Simulation summary

We ran TPSS on K<sub>2</sub>TiBr<sub>4</sub>I<sub>2</sub> (001) (space group C2/m, #12) (12.5 Å thin film) and found that its ionisation energy is 6.1 eV. When In<sub>4</sub>GaP<sub>5</sub> (100) (space group I-4m2, #119) (8.2 Å thin film) is calculated with r2SCAN+D3(BJ), the E<sub>surf</sub> is 0.9 J/m². We ran PET-MAD-S 1.6+D3(BJ) (machine-learned potential) on Cs<sub>3</sub>InF<sub>4</sub> (space group R3m, #160) and found that its arithmetic mean of the Voigt and Reuss shear moduli is 9.34 GPa, its VRH Young's modulus is 24.67 GPa, its stiffness matrix element C11 is 36.06 GPa, its stiffness matrix element C12 is 17.94 GPa, its stiffness matrix element C13 is 16.36 GPa and its stiffness matrix element C33 is 33.34 GPa. When the point defect Bi<sub>Sn</sub> in SrSn<sub>2</sub> (space group P-3m1, #164) (1/18 substitution) is calculated with PET-OMAD-S (machine-learned potential), the substitution energy E<sub>sub</sub> is 0.3 eV. We ran r2SCAN on the point defect Vac<sub>Pd</sub><sup>0</sup> (11-fold site) in Pd<sub>8</sub>As<sub>2</sub>P (space group P-1, #2) (pure-element reservoirs, 33-atom supercell) and found that its formation enthalpy is 0.4 eV. When ScTiO (110) (space group P4/nmm, #129) (8.9 Å thin film) is calculated with SevenNet-l3i5 (machine-learned potential), the E<sub>surf</sub> is 0.6 J/m². When the point defect Se<sub>Mg</sub> in MgCN<sub>2</sub> (space group R-3m, #166) (12.5% Se substitution) is calculated with PBEsol, the calculated largest energy gap near the Fermi level is 1.654 eV and the calculated gap between the highest occupied and lowest unoccupied levels is 1.654 eV. When CuAsO<sub>4</sub> (space group C2/c, #15) is calculated with HSE06, the lattice constant a is 7.634 angstrom, the unit cell dimension b is 6.044 angstrom and the lattice parameter c is 7.286 angstrom. We ran r2SCAN on the point defect Zn<sub>Ga</sub> in LaPt<sub>4</sub>CuGa<sub>2</sub> (space group R-3m, #166) (12.5% Zn substitution) and found that its DOS near E<sub>F</sub> (about ±0.4 eV) is 0.399 states/eV per atom. We ran sX-LDA on CsCdInP<sub>2</sub> (100) (space group C2/m, #12) (13.7 Å thin film) and found that its calculated direct gap E<sub>g</sub>,dir is 1.008 eV. When the (11-20) surface of hexagonal CsVCl3 (space group P63/mmc) (14.4 Å film) is calculated with HSE06 (remark: not the ground state), the calculated E<sub>g</sub> is 2.8 eV. We ran BEEF-vdW on the point defect Pb<sub>Mg</sub> in MgLaYAg (space group P4mm, #99) (1/8 substitution) and found that its substitution energy E<sub>sub</sub> is -0.9 eV. We ran r2SCAN+D3(BJ) on HfSbTe<sub>4</sub> (space group C2/m, #12) and found that its DOS near E<sub>F</sub> (about ±0.2 eV) is 0.419 states/eV per atom. We ran vdW-DF3-opt2 on a two-dimensional (2D) nanosheet of TlOCl (space group Pmmn, #59) (N = 3 layers) and found that its ionisation energy is 7.6 eV. We ran PBEsol+D3 on RbSnCl<sub>3</sub> (100) (space group P2<sub>1</sub>/m, #11) (11.0 Å thin film) and found that its ionisation energy is 5.8 eV. When BeCd<sub>4</sub>SSe<sub>4</sub> (11-20) (space group R3m, #160) (4.1 Å thin film) is calculated with PBEsol, the electron affinity (EA) is 3.8 eV. When the (001) surface of LaRh4In6 (space group I-42m) (14.9 Å film) is calculated with HSE06, the calculated E<sub>g</sub> is 0.0 eV. When InSn<sub>5</sub>O<sub>3</sub>F<sub>3</sub>Br<sub>3</sub> (space group P1, #1) (long dopant–dopant distance) is calculated with PBEsol, the lattice constant a is 8.014 angstrom, the unit cell dimension b is 9.013 angstrom, the lattice parameter c is 8.949 angstrom and the minimum In–In separation is 5.321 angstrom. When Sc<sub>2</sub>ZrNiCu<sub>2</sub>Al<sub>3</sub> (space group Amm2, #38) is calculated with r2SCAN+rVV10+SOC, the DOS near E<sub>F</sub> (about ±0.4 eV) is 0.619 states/eV per atom. When La<sub>3</sub>IrPd<sub>2</sub>Sn<sub>3</sub> (10-10) (space group P-62m, #189) (19.6 Å thin film) is calculated with r2SCAN, the mean nearest-neighbor separation is 2.900 angstrom, the vertical distance between the film's topmost and bottommost nuclei is 18.34 angstrom and the separation of the closest pair of atoms is 2.770 angstrom. When a two-dimensional (2D) nanosheet of Ta<sub>2</sub>WMo<sub>2</sub>S<sub>10</sub> (space group Cm, #8) (N = 2 layers) is calculated with rVV10, the DOS near E<sub>F</sub> (about ±0.2 eV) is 0.378 states/eV per atom. We ran r2SCAN on CuAuSn (space group I4/mmm) and found that its DOS near E<sub>F</sub> (about ±0.2 eV) is 0.283 states/eV per atom. We ran TM on the (010) surface of Zr2Ti3Si4 (space group P21/c) (10.2 Å film) (remark: doubtful: it includes the strain energy of another functional's geometry) and found that its E<sub>surf</sub> is 2.8 J/m². We ran optPBE-vdW on the point defect Mo<sub>Al</sub> (site 2 of 2) in D022 TiAl<sub>3</sub> (1/27 substitution) (remark: doubtful: it includes the strain energy of another functional's geometry) and found that its substitution energy E<sub>sub</sub> is 1.3 eV.